Calculated properties

zinc-blende GaAs, Pt_Ga defect, charge +1, spin 1, about Cs symmetry, nucleus: As with 4 Ga at 2.45 to 2.46 Å, 6.16 Å from the atom with the most spin, mean of 2 alike | DD-PBE0 on HSE06 geometries (remark: the ground state is unsure; sensitive to the k-mesh; rough, as it's sensitive to the k-mesh) | ⁷⁵As nuclear quadrupole coupling constant 9.47 MHz